{"formula": "NiAg2Sn4", "sg": "C2/m", "xc": "DFT (r2SCAN)", "bulk modulus B0 [GPa]": 75}
{"formula": "CrMoC2", "sg": "P-6m2", "xc": "DFT (r2SCAN)", "bulk modulus B0 [GPa]": 355}